Computed values

TiPdNi4 [F-43m], +1.2% uniaxial deformation along [001]
functional: r2SCAN
mass per unit volume: 8.967 g/cm³
average nearest-neighbor distance: 2.457 Å
d_min(Ti–first shell): 2.728 Å
longest Ti–X distance (X = first-shell neighbor): 2.860 Å
mean transverse strain ε_trans: -0.363 %

Cu2Sc2SiGeSe8 [C2]
functional: r2SCAN
mass per unit volume: 4.351 g/cm³
average nearest-neighbor distance: 2.378 Å
lattice parameter a: 8.347 Å
length of lattice vector b: 10.40 Å
c-axis lattice parameter: 8.345 Å
cell angle beta (conventional cell): 90.01 degrees

Fe2Co2Ga [R-3m]
functional: PBEsol
mass per unit volume: 8.900 g/cm³
average nearest-neighbor distance: 2.414 Å
lattice parameter a: 3.957 Å
c-axis lattice parameter: 12.35 Å
mean bond length between the Ga site and its 14 nearest neighbours: 2.600 Å

LiAl2 [Fm-3m]
functional: PBEsol
mass per unit volume: 1.921 g/cm³
average nearest-neighbor distance: 2.576 Å
lattice parameter a: 5.950 Å
mean bond length between the Li site and its 8 nearest neighbours: 2.576 Å